[r2SCAN meta-GGA] BaIn₂ (Imma), r2SCAN-relaxed structure, a < b < c: ballistic-limit conductance per cross-sectional area, current crossing the (001) plane = 0.106 ×10¹⁵ S/m², ballistic-limit conductance per cross-sectional area, current crossing the (100) plane = 0.148 ×10¹⁵ S/m², ballistic-limit conductance per cross-sectional area, current crossing the (010) plane = 0.0947 ×10¹⁵ S/m², ballistic-limit conductance per cross-sectional area, current crossing the (110) plane = 0.140 ×10¹⁵ S/m², ballistic-limit conductance per cross-sectional area, current crossing the (101) plane = 0.143 ×10¹⁵ S/m², ballistic-limit conductance per cross-sectional area, current crossing the (011) plane = 0.106 ×10¹⁵ S/m²
[r2SCAN + transition-state theory] a-Ga₂O₃ with interstitial H, 180-atom model no. 2 (remark: a learned potential made the glass; the activation energy is too high, to judge by measurements): log D (base 10, D in cm²/s) at 100 °C with EF pinned at the CBM and trapping in the -1 charge state = -17.5, log D (base 10, D in cm²/s) at 200 °C with EF pinned at the CBM and trapping in the -1 charge state = -14.1, log D (base 10, D in cm²/s) at 300 °C with EF pinned at the CBM and trapping in the -1 charge state = -11.9, log D (base 10, D in cm²/s) at 400 °C with EF pinned at the CBM and trapping in the -1 charge state = -10.4
[scalar-relativistic ωB97M-V] cobalt–thallium neutral-atom pair in isolation, lowest electronic state found, head-on collision, vs. center-of-mass energy (remark: not checked against measurements; lacks spin-orbit coupling, which matters here): apsis of the collision at 1 eV = 2.028 Å, apsis of the collision at 3 eV = 1.895 Å, apsis of the collision at 10 eV = 1.671 Å, apsis of the collision at 30 eV = 1.425 Å, apsis of the collision at 100 eV = 1.142 Å
[RPBE//rev-vdW-DF2] reaction Pt(acac)2* + H* → Pt(acac)* + Hacac* on Si-terminated PtSi(011) (axes b < a < c), Hacac: acetylacetone (enol), acac: acetylacetonate (remark: a much lower path may exist; DFT didn't follow the whole path): reaction barrier referenced to the separately adsorbed reactants = 1.97 eV
[CCSD(T)//ωB97X-D3(BJ)] dissociation of gaseous WCl into W and Cl atoms (remark: not checked against measurements; a ground state's spin is unsure): bond dissociation energy at 0 K = 4.14 eV
[HSE06-D3(BJ)//r2SCAN+rVV10] H-terminated Ge(001)-(2×1), reaction H* + H* → H2(g) (recombinative desorption; both atoms leave one Ge atom) with both atoms from the first of two neighbouring top atoms that aren't dimerised (GeH-H and SnH-H), lateral cell area of 2.56 nm² (remark: not checked against measurements): ΔE_rxn (separated products) = 0.72 eV, surface reaction energy excluding product desorption = 0.88 eV
[PBE0-D3(BJ)//ωB97X-D3(BJ)] reaction RhOF(g) + e⁻ → RhF⁻(g) + O(g) (remark: not checked against measurements; a ground state's spin is unsure): reaction threshold energy from thermochemistry at 0 K = 2.83 eV
[rev-vdW-DF2//r2SCAN+rVV10] Ru(0001) with 4.0 Cl per nm² on its terrace, etch step *RuO3 + *Cl → RuO3Cl(g) (the Ru is an adatom, and takes Cl from the terrace), 1.01 nm² cell (remark: not checked against measurements; a structure isn't fully relaxed): reaction energy, final state the adsorbed product in its most stable form found = 0.59 eV